Q: What does r2SCAN+U+rVV10 give for CsRbMnBr₄ (P2₁/m, monoclinic)?
A: The average on-site plus induced spin moment μs per Mn is 5 μ_B.